Formula & Symmetry & Theory & Remark & Result \\
\hline
VGa2O4 & Imma & PBEsol+DMFT at 600 K & - & relative DMFT spectral weight of the magnetic ions at the poorer gap edge (taken as 0 for no gap or a gap set by a wide band) 0.00 % \\
ZnBa2Si2O7 & C2/c & hybrid DFT (HSE06) & - & computed band gap E_g 5.92 eV \\
CaCu5-type lanthanum pentanickel(21-30) surface & - & DFT (r2SCAN) & - & γ_surf 1.91 J m⁻² \\
Sr3Pd4As4 & Pmmm & DFT (r2SCAN) & - & ρ_calc 6.88 g cm⁻³; formation energy ΔE_cp relative to the most competing phases -2 meV per atom; atomization energy per atom 4.01 eV per atom; Fermi-level density of states 0.31 per eV per atom \\
thortveitite-type scandium pyrogermanate & - & DFT (r2SCAN) & - & modulus of rigidity 60.6 GPa; elastic modulus 161 GPa \\
V3Ba2O9 & P2_1 & DFT (r2SCAN) & - & modulus of rigidity 31 GPa; elastic modulus 77 GPa \\
Bi2Ca3O(130) surface & Pbam & r2SCAN+rVV10 & perhaps lowered by a distortion & γ_surf 0.68 J m⁻² \\
IrFeCa2O6 & P2_1/c & r2SCANh & the magnetic order is undecided & net magnetic moment μ 0.00 Bohr magnetons per atom \\